First-principles data

compound, space group, system, functional, remark, result
PdPt₂Ge₄(112̄0) slab, R3̄m, 9.9 Å thick, PBEsol, -, N(E) within ~0.2 eV of EF 0.414 states/eV per atom
AuK₅P₂, R3̄m, -, mBEEF, -, effective mass of electrons 0.84 m0
Hf6IrSb2, P31m, "Pb substituting for Sb, 1 in 6", HSE06, -, substitution energy 1.46 eV
Cs₃H₂F, I4/mmm, -, rSCAN, doubtful: it includes the strain energy of another functional's geometry, formation energy -1.09 eV per atom